Calculated properties

formula, symmetry, case, method, remark, result
amorphous ternary oxide containing indium and zinc in a mole ratio of 1 to 5, -, "O atom (bonded to 4 Zn; 3.48 Å from the defect) at an O vacancy (charge 0; the missing O was bonded to 4 Zn; nearest metals Zn at 1.6 Å, Zn at 1.8 Å, Zn at 1.8 Å, Zn at 2.2 Å and Zn at 2.7 Å)", HSE06 on r2SCAN geometries, such values missed their lab check; a learned potential made the glass; it may ionize in a larger cell, C_Q (e²qQ/h) of ¹⁷O 2.92 MHz
ruthenium, No. 225, under a constant hydrostatic tension of 2 GPa, GGA-PBEsol, -, cell parameter a 3.777 Å
bare β-Si3N4(10-10), -, "surface Si atom (bonded to 3 N, and to F of the adsorbate; 0.1 Å above the adsorbate-free surface's top heavy atom) beside intact adsorbed HF, coverage 0.76 per nm²", r2SCAN on r2SCAN+rVV10 geometries, "at best metastable, as a reacted form is lower", "ground-state Bader charge of Si 3.07 e; Si Bader charge (core-hole state, incl. hole charge) 3.03 e"
"OH-covered monoclinic HfO2(-111) (2.3 terminal OH nm⁻², 2.3 bridging OH nm⁻²)", -, "band of the Hf-O stretch of OH bonded to Hf (3 modes per cell), 1.3 nm² cell", GGA-PBEsol, not checked against measurements, IR band intensity per simulation cell (electric field along the surface normal) 57 km/mol
"MoSSe bilayer sliding from AbA BcB to AbA CaC stacking, lower layer Se-Mo-S and upper layer S-Mo-Se from the bottom", -, "under a vertical pressure of 2 GPa, sites lettered from the bottom, anions in capitals", rev-vdW-DF2, not checked against measurements; sensitive to the choice of valence shells, shear domain wall energy (Frenkel-Kontorova model) 1.253 eV/nm; tensile domain wall energy γ_DW from the Frenkel-Kontorova model 2.011 eV/nm; tensile domain-wall width w from the Frenkel-Kontorova (FK) model 4.53 nm
the reaction Rh(CO)2* → Rh(CO)* + CO* on Rh(100), -, -, harmonic transition-state theory on rev-vdW-DF2, this method missed its lab check on barriers; an earlier saddle may be higher, log10 of the rate constant of the forward reaction in s⁻¹ at 200 °C 10.3; log10 of the rate constant of the forward reaction in s⁻¹ at 300 °C 10.6; log10 of the rate constant of the forward reaction in s⁻¹ at 400 °C 10.8; log10 of the backward rate constant in site⁻¹ s⁻¹ at 300 °C and unit coverages 11.8
a free-standing (-201) film of 6 cation layers cut from θ (C2/m) Al2O3, -, "indexed on a 11.8 × 2.9 × 5.6 Å cell, 2×1 cell, with 4 H2O taken up on each face per 41 Å² cell", r2SCAN+rVV10, not checked against measurements, ECoN in cation layer 1 from the surface (mean of both sides) 4.9; ECoN in cation layer 2 from the surface (mean of both sides) 4.9; ECoN in cation layer 3 from the surface (mean of both sides) 4.9
antipolar orthorhombic (Pbca) ZrO2 with S on 1.56% of the anion sites, -, "stress-free, Zr32O63S cell", r²SCAN, not checked against measurements, total energy difference with respect to the polar Pca2_1 polymorph -12.5 meV per formula unit
gas-phase Si2H6 activation by Cu(acac) leading to the oxidative addition product Cu(SiH3)2(acac), -, acac: acetylacetonate, ωB97M-V//ωB97X-D3(BJ), this method missed its lab check on transition metals' reaction enthalpies; the bond is only partly broken in the product, "298 K reaction enthalpy -82.0 kJ/mol; reaction Gibbs free energy (T = 100 °C, p = 1 bar) -23.1 kJ/mol; reaction Gibbs free energy (T = 200 °C, p = 1 bar) -6.5 kJ/mol; reaction Gibbs free energy (T = 300 °C, p = 1 bar) 10.0 kJ/mol; reaction Gibbs free energy (T = 400 °C, p = 1 bar) 26.5 kJ/mol"
Nb diffusion in Cu (bulk), -, -, GGA-PBEsol, the same calculation in r2SCAN missed its lab check, "activation energy of diffusion, E_a, with any defect formation energy included 1.90 eV"
(CH3)3CNH2(ads) → (CH3)3CNH(ads) + H(ads) on Mo(110) at a CH2CHCHCH2 precoverage of 1.8 nm⁻², -, 1.12 nm² cell, harmonic transition-state theory on RPBE//rev-vdW-DF2, "the layer has a lower arrangement that the search missed; any barrier to entering the layer is left out; may be too fast, as any rise to the separated fragments isn't counted", "log10 of the reactive sticking coefficient at 300 °C, neglecting site blocking by the layer -10.7"
indium substituting for silicon with added hydrogen close to the interface between Si4O5N2 and Si(001), -, 3.4 Å into the Si from interface 1, HSE, one site in one model, net spin polarization N↑ − N↓ in charge state 0 0.00 Bohr magnetons
"AlN(10-10), with one OH on each top Al and one H on each top N", -, "band of the N-H stretch of weakly hydrogen-bonded NH bonded to three Al (one mode per cell) at the reacting site before the step O-H* + HfCl4 → O-HfCl3* + HCl, 0.9 nm² cell", GGA-PBEsol, -, harmonic frequency 3205 cm^-1
Cl/ZrN(100) with 2.4 Cl atoms nm⁻² adsorbed on the originally clean surface, -, "reaction 1/2 Cl2(g) → Cl(surface), 0.84 nm² cell", r2SCAN+rVV10, not checked against measurements, mean reaction energy between zero coverage and this coverage -3.44 eV; mean ΔE_rxn from 1.2 nm⁻² up to this coverage -3.34 eV
the reaction Ni(acac)2(g) + 2 BH3(g) → Ni(s) + 2 BH2OC(CH3)(CHC(CH3)(O))(g) + H2(g), -, acac: acetylacetonate, r2SCAN+rVV10//rev-vdW-DF2, "this method missed its lab check, putting depositions too far uphill", electronic energy of reaction -3.90 eV; reaction free energy at 200 °C with each gas at 1 bar -3.74 eV; reaction free energy at 300 °C with each gas at 1 bar -3.72 eV; reaction free energy at 400 °C with each gas at 1 bar -3.70 eV
CF2 over fluorinated rutile GeO2(110) bearing F at 5.6 nm⁻² in terminal and 5.6 nm⁻² in bridging sites, -, "coverage 0.93 per nm², intact", r2SCAN+rVV10, "not checked against measurements; depends on the slab's thickness; at best metastable, as a reacted form is lower in r2SCAN+rVV10", binding energy to the surface (negative if bound) -0.29 eV
polar orthorhombic Hf0.5Zr0.5O2 (space group 29) with cation-site Be at 3.12% and compensating O vacancies on 1.56% of the O sublattice, -, "(111) film at +2% biaxial strain, one quasi-random Zr16Hf15BeO63 cell, uniform polarization reversal with the polar and spacer layers swapping roles", r²SCAN, not checked against measurements; another path to the same state is lower, ferroelectric switching energy barrier 48.0 meV per formula unit
the aqueous equilibrium [Cu(H2O)4]⁺ + C10H8N2 ⇌ [Cu(C10H8N2)(H2O)2]⁺ + 2 H2O, -, "ligand, in any protonation state: 2,2′-bipyridine", ωB97M-V/SMD//B3LYP-D4 with 12 explicit outer waters, this method missed its lab check; the method's mean absolute error on like measurements is 2.5 log units, log10 of the complex formation constant at 25 °C 7.9; standard Gibbs energy of reaction (Δ_rG°) at 25 °C -44.9 kJ/mol
pristine Co(0001), -, "Cl atom (bonded to 3 Co of the surface) of adsorbed atomic Cl, coverage 1.19 per nm²", r2SCAN ΔSCF on r2SCAN+rVV10 geometries, not checked against measurements, "BE(Cl 2p3/2) + Φ(adsorbate-free surface) − BE(Cl 2p3/2, Cl bonded to H in HCl gas) -3.71 eV; Cl 2p3/2 BE shift, initial-state part (adsorbate-free surface WF added, reference: Cl bonded to H in gas-phase HCl) 0.64 eV; Cl 2p3/2 BE shift due to final-state effects, referenced to Cl bound to H in HCl vapor (WF of the adsorbate-free surface added to the BE) -4.35 eV"
diamond cubic Si, Fd-3m, "Pt on Si's site next to Sn on Si's site, charge +1, spin 1/2, about Cs symmetry, nucleus: Si with 3 Si at 2.34 to 2.36 Å and 1 Pt at 2.35 Å, with the most spin", HSE, -, spin density integrated over the atom's Voronoi cell 0.214 electrons; s contribution to the site's PAW-sphere spin magnetisation 0.009 electrons; l = 1 component of the spin population in the atom's PAW sphere 0.085 electrons
gaseous ZrCl3(OEt), -, name: trichloro(ethoxo)zirconium, binary-encounter-Bethe (BEB) theory on Hartree-Fock orbitals with an ωB97M-V threshold, not checked against measurements, electron-impact total ionization cross section (TICS) at 12 eV 0.167 Å²; electron-impact total ionization cross section (TICS) at 15 eV 1.79 Å²
a-SiO2 slab with a surface OH concentration of 4.1 per nm², -, "reaction O-H* + (O)2Zr(NEtMe)2* → (O)3Zr(NEtMe)* + HNEtMe (later ligand exchange; following O-H* + Zr(NEtMe)4 → O-Zr(NEtMe)3* + HNEtMe and then O-H* + O-Zr(NEtMe)3* → (O)2Zr(NEtMe)2* + HNEtMe; the grafted Zr is bonded to two O of the surface), 1.45 nm² cell", RPBE//r2SCAN+rVV10, not checked against measurements; one patch of a glass that a learned potential made, "reaction energy to the infinitely separated products, at the most favorable site found -0.48 eV"
*Si3H8 decomposition to *SiH3SiH2 + *SiH3 over the Si-terminated (110) facet of Mo3Si already covered by 17.0 O adatoms per nm², -, 1.35 nm² cell, harmonic transition-state theory on r2SCAN+rVV10//rev-vdW-DF2, "the same calculation in rev-vdW-DF2 missed its lab check on clean surfaces' barriers; the layer has a lower arrangement that the search missed; the surface itself rearranges; the program warned about an electronic state; counts from the reactant's rearranged layer; the top may be too high, as its layer is in a higher form than the reactant's; the search may have missed a lower arrangement of the layer; may include a further rebuilding of the surface; no saddle, and the path may rise further", "log10 of the reactive sticking coefficient at 300 °C, neglecting site blocking by the layer -25.3"
one C atom on free-standing graphene with a divacancy rebuilt as three pentagons and three heptagons, -, at the transition state for passing through, rev-vdW-DF2 on r2SCAN+rVV10 geometries, bonds of the sheet break open; changing places with one of the sheet's atoms may be far easier, total magnetic moment 1 Bohr magnetons